Simulation summary

According to SCAN, a two-dimensional (2D) nanosheet of BiSbSe2Te (R3m) (2-layer stack) has an electron affinity of 4.8 eV.
At the GGA-PBEsol level, a SnOS(001) slab (P213) (11.5 Å thick film) shows an electron affinity of 5.2 eV.
According to GGA-PBEsol, a (001)-oriented surface of YNbO4 (yttrium orthoniobate) (P21) (15.8 Å thick film) (remark: doubtful) has an electron affinity of 1.2 eV.
According to r²SCAN, a GaAl4AsSb4(010) slab (P1) (6.5 Å thick film) has an electron affinity of 4.8 eV.
According to LAK, a (0001) thin film of MgTiO3 (magnesium metatitanate) (thickness t ≈ 9 Å) has an electron affinity of 1.9 eV.
Experimentally, MgO (Fm-3m) has an electron affinity of 1 eV. According to PBE+D3, a (001)-oriented surface of MgO (magnesia) (12.6 Å thick film) has an electron affinity of 1.1 eV.
According to r²SCAN, a two-dimensional (2D) nanosheet of Cr2AsPS8 has an electron affinity of 5.3 eV.
At the rev-vdW-DF2 level, a sheet of InGaSe2 (P3m1) (3 layers) (remark: doubtful) shows an electron affinity of 5.2 eV.
At the HSE06 level, a Cs5Sr2BiSb2(100) slab (I4mm) (12.0 Å thick film) shows an electron affinity of 1.8 eV.
At the GGA-PBEsol level, the (11-20) surface of PbHgS2 (R3m) (8.2 Å film) shows an electron affinity of 3.9 eV.
Experiment gives In2O3 (Ia-3) an electron affinity of 4.5 eV. At the HSE06@PBE level, a rhombohedral indium sesquioxide(0001) slab (9.7 Å thick film) shows an electron affinity of 4.9 eV.
At the WC level, the (0001) surface of SiGe (R-3m) (12.8 Å film, hydrogen-capped) shows an electron affinity of 3.5 eV.